Simulation summary

According to DFT (PBEsol), delafossite AgAlO2 in R-3m (at 3 GPa) has an elastic constant C33 of 531.3 GPa, an elastic constant C44 of 18.93 GPa and a Poisson's ratio (Hill average) of 0.342.
At the HSE06 hybrid DFT level, tetragonal Pd₅SiAs in P4/mmm shows a density of states within about 0.2 eV of the Fermi level of 0.356 states/eV per atom.
At the GLLB-SC level, trigonal CsInW₂O₈ in P3̄m1 shows a calculated band gap of 7.4 eV.
At the PET-OMat-S (machine-learned potential) level, monoclinic CoPt₃ in C2/m shows a lowest optical phonon at the zone centre (negative if imaginary) of 81.96 cm⁻¹.
At the r2SCAN meta-GGA level, orthorhombic ZrWN in Imma (lattice parameters set to TiWN values) shows a density of states within about 0.2 eV of the Fermi level of 0.351 states/eV per atom, a Drude plasma energy (mean over directions) of 4.773 eV and a resistivity times mean free path, ρλ (mean over directions) of 12.72 10⁻¹⁶ Ω m².
At the DFT (PBEsol) level, Nb5Mo3 in P4/mmm shows a volume of 17 Å³ per atom.
According to DFT (PBEsol), cubic Tl₂NaRhF₆ in Fm3̄m has a bulk modulus of 50 GPa.
According to MACE-MPA-0 (machine-learned potential), tetragonal Mo₂RuNi in P4/mmm has a bulk modulus of 268 GPa.
According to r²SCAN+SOC, trigonal MgAu₂ZnSn in P3m1 has an energy of formation of -0.3 eV per atom.
According to HSE06 hybrid DFT, orthorhombic TiGa in Cmcm has a calculated band gap of 0.0 eV.
At the DFT (PBEsol) level, triclinic YSc₃S₈ in P1 shows a bulk modulus of 83 GPa.
At the HISS+SOC level, orthorhombic NaBiHf₂O₆ in Imm2 (ε_[001] = +1%, uniaxial) shows a calculated band gap of 4.6 eV.
At the RPA@r²SCAN level, trigonal GaSbNP in P3m1 shows an energy of formation of 0.1 eV per atom.
According to LDA+SOC, trigonal HfWSe₂Te₂ in P3m1 (lattice parameters set to VWSe₂Te₂ values) has a density of states within about 0.2 eV of the Fermi level of 0.460 states/eV per atom.
At the mBEEF level, ZnHg5Te6 in I222 (remark: doubtful: it includes the strain energy of another functional's geometry) shows an energy of formation of -0.2 eV per atom.
At the PET-OMat-S (machine-learned potential) level, trigonal Cr₃Co₄Ge₂ in P3̄m1 (remark: without LO-TO splitting) shows a top optical phonon of 265 cm⁻¹.
According to SCAN, orthorhombic ordered Sn₀.₅Si₀.₅O₂ in C222₁ (remark: doubtful: it includes the strain energy of another functional's geometry) has an energy of formation of -2.3 eV per atom.
According to MACE-MPA-0+D3(BJ) (machine-learned potential), tetragonal Zn₂GeTe₄ in I4̄2m (remark: without LO-TO splitting) has a top optical phonon of 213 cm⁻¹.
According to r2SCAN meta-GGA, orthorhombic molybdenum diphosphide in Cmc2₁ (under biaxial strain of +2% in the (100) plane) has a longest distance from Mo to its first shell of neighbours of 2.568 Å and a strain normal to the (100) plane of -1.126 %.
According to DFT (PBEsol), tetragonal Ru₂FePd₅ in I4/mmm (remark: not the ground state) has a calculated band gap of 0.0 eV.
At the vdW-DF-C09 level, Pt6CuSb in Fm-3m shows a calculated band gap of 0.0 eV.
According to DFT (PBEsol), hexagonal KBeP in P6₃/mmc has a lowest optical phonon at the zone centre (negative if imaginary) of 92.17 cm⁻¹.
At the r2SCAN meta-GGA level, rhombohedral KRhSSe in R3m shows a lowest optical phonon at the zone centre (negative if imaginary) of 102.8 cm⁻¹, a mean lattice thermal conductivity at 300 K of 7.962 W/(m K), a lattice thermal conductivity across the c axis at 300 K of 10.65 W/(m K), a lattice thermal conductivity along the c axis at 300 K of 2.587 W/(m K) and a mean lattice thermal conductivity at 300 K with a single isotope of each element of 8.129 W/(m K).
According to DFT-LDA, AlB2-type vanadium diboride in P6/mmm has a density of states within about 0.2 eV of the Fermi level of 0.387 states/eV per atom and a mean Fermi velocity of 5.103 10⁵ m/s.